When the reaction Al(N(CH3)2)(EtCp)* → Al(EtCp)* + N(CH3)2* on Al/Ir-terminated IrAl(110) is calculated with harmonic transition-state theory on rev-vdW-DF2 (remark: this method missed its lab check on barriers; the barrier may be far too high, as the path may not begin at the reactant's lowest pose), the log10 k_fwd (s⁻¹) at 200 °C is 1.5, the log10 k_fwd (s⁻¹) at 300 °C is 3.6, the log10 k_fwd (s⁻¹) at 400 °C is 5.0 and the common logarithm of the rate constant of the back reaction in s⁻¹ per site, at 300 °C and unit coverages is 6.4.
When a surface Al atom (bonded to 9 Al, and to Si of the adsorbate; 0.2 Å above the adsorbate-free surface's top heavy atom) beside intact adsorbed SiH2Cl2 on clean (111) surface of aluminum (coverage 0.91 × 10¹⁴ cm⁻²) is calculated with r2SCAN+rVV10 (remark: partly dissociated, with a bond stretched by over 18%; at best metastable, as a reacted form is lower), the minimum Al–Al bond length is 2.81 Å, the upper end of the Al–Al bond-length range is 2.96 Å and the distance from surface Al to the bonded Si atom of the adsorbate is 2.52 Å.
When the gas-phase reaction PdCp(allyl) → Pd(allyl) + Cp is calculated with PBE0-D3(BJ), the shortest Pd-C bond length to the leaving ligand in the reactant is 2.273 Å, the longest Pd-C bond length to the leaving ligand in the reactant is 2.414 Å, the summed Wiberg-Mayer bond order to the departing ligand is 0.74, the Bader fragment charge of the leaving ligand before dissociation is -0.30 e and the unrelaxed electronic dissociation energy is 350 kJ/mol.
We ran RPBE on a 5-atom silver nucleus on the clean TaC(100) surface (most stable structure located, not reacted with the substrate) (remark: the same calculation in r2SCAN+rVV10 missed its lab check) and found that its Eb/n relative to isolated adatoms (positive = attractive) is 0.40 eV, its binding energy of one atom to the rest of the adsorbed cluster, relative to an isolated adatom (positive if bound) is 0.51 eV, its energy per atom relative to the bulk metal is 0.45 eV, its cluster binding energy per atom with respect to atoms in vacuum (> 0 if bound) is 1.56 eV and its fragmentation energy into adsorbed clusters of 3 and 2 atoms is 1.10 eV.
When Co_2 on unpassivated Ge(100) p(2×2) (buckled-dimer reconstruction) (lowest-energy configuration found, surface reaction allowed) is calculated with PBEsol (remark: the same calculation in r2SCAN+rVV10 missed its lab check; an atom lies within the surface; it reacts with the surface, and a lower structure may well be missing), the Eb/n relative to isolated adatoms (positive = attractive) is 0.70 eV, the energy per atom relative to the bulk metal is 0.35 eV and the cluster binding energy per atom with respect to atoms in vacuum (> 0 if bound) is 5.47 eV.
We ran r2SCAN on the point defect Ta_i in GaAs and found that its Ta–Ga nearest-neighbour bond length for charge +2 is 2.64 Å, its Ta–Ga nearest-neighbour bond length for charge +1 is 2.53 Å and its Ta–Ga nearest-neighbour bond length for charge 0 is 2.50 Å.
When YCuSi (P63/mmc) (r2SCAN structure) is calculated with PBEsol + Boltzmann transport with a constant mean free path (remark: the same calculation in r2SCAN missed its lab check; the mean Hall coefficient's sign depends on the scattering that is assumed), the ordinary low-field Hall coefficient RH for B ∥ a at 295 K (negative for electrons) is -2.45 ×10⁻¹⁰ m³/C, the ordinary weak-field Hall coefficient at 295 K with the field along the c axis (negative for electron-like carriers) is -4.61 ×10⁻¹⁰ m³/C and the ordinary Hall coefficient R0 in the weak-field limit at 295 K, averaged over directions (negative for electron-like carriers) is -3.17 ×10⁻¹⁰ m³/C.
When Be and Sn co-doped wurtzite AlN (16.7% and 16.7% of cation sites, respectively) (unstressed, disorder represented by a single Al32Be8Sn8N48 quasirandom cell) is calculated with PBEsol, the basal-plane static dielectric constant at fixed strain is 9.98 and the low-frequency dielectric constant for E ∥ c, clamped cell is 11.76.
We ran RPBE ΔSCF on r2SCAN+rVV10 geometries on an S atom (in C6H13S; bonded to C, and to 3 Ru of the surface) of reacted HexSH (split into C6H13S (on Ru) and H (on Ru)) on bare Ru(0001) (coverage 0.99 per nm²) (remark: its lab check passed, but had no case like this; other products may be lower) and found that its EB(S 2p3/2) (EF = 0, calibrated to one experimental line) is 162.79 eV.
We ran r2SCAN+rVV10 on the reaction SiMe3(NMe2) → SiMe3* + NMe2* (SiMe3(NMe2) = (dimethylamino)trimethylsilane) on bare copper(110) (1.08 nm² supercell) and found that its dTS(Si–N) of the bond cleaved in the reaction is 2.26 Å and its lower bound on the imaginary frequency of the transition state is 217 cm⁻¹.
We ran r2SCAN on Sb substituting for Si at the Σ9 (221)[1-10] symmetric tilt grain boundary in fluorite CoSi2 (solute at the most compressed Si site of the GB, 1 atom per 1.27 nm²) (remark: not checked against measurements) and found that its segregation energy relative to a substitutional site in bulk CoSi2 (negative = favorable segregation) is 0.60 eV.
We ran r2SCAN+rVV10//rev-vdW-DF2 on Al(CH3CH(CH2)CH3)(CH3CH(CH3)O) adsorbed on Al-terminated γ-TiAl(110) (remark: the same calculation in rev-vdW-DF2 missed its lab check; the slab's lower magnetic state isn't used) and found that its formation energy relative to Al(s), CH4(g), H2O(g) and H2(g) is 2.34 eV.
We ran r2SCAN on the V_Zr–H_i complex in ordered Hf0.5Zr0.5O2 (Pc) (polar orthorhombic polymorph, Hf/Zr ordered in alternate (001) layers, net charge -1, local symmetry C1) and found that its H–O bond length at the defect is 0.977 Å, its d(H···O) from the defect H to the closest acceptor it faces is 2.079 Å, its O-O bond distance at the defect site is 1.484 Å and its total spin moment m_spin is 0 μ_B.
When an O atom (bonded to 1 In and 2 Ga; 3.51 Å from the defect) at an O vacancy (charge 0; the missing O was bonded to 1 In and 2 Ga; nearest metals Ga at 1.6 Å, Ga at 1.6 Å, In at 2.1 Å, Zn at 3.2 Å and In at 3.2 Å) in amorphous oxide with a metal composition of In:Ga:Zn = 2:1:1 is calculated with HSE06 on r2SCAN geometries (remark: such values missed their lab check; a learned potential made the glass), the NQCC C_Q for ¹⁷O is 4.88 MHz.
We ran scalar-relativistic r2SCAN on an isolated neutral S–Mn atom pair (lowest-lying state found, taken as positive with the positive pole at Mn) and found that its dipole moment μ at an interatomic distance of 1.1 Å is 0.53 D, its dipole moment μ at an interatomic distance of 1.2 Å is 1.10 D, its dipole moment μ at an interatomic distance of 1.3 Å is 1.54 D, its dipole moment μ at an interatomic distance of 1.4 Å is 2.01 D, its dipole moment μ at an interatomic distance of 1.5 Å is 2.52 D and its dipole moment μ at an interatomic distance of 1.6 Å is 3.06 D.
When gaseous GeCl2(NH3) (name: amminedichlorogermanium) is calculated with ωB97X-D3(BJ), the Ge(center)–Cl(ligand) distance is 2.236 Å, the Ge–N interatomic distance is 2.175 Å, the θ(Cl–Ge–Cl) is 99 degrees and the Cl-Ge-N bond angle is 86 degrees.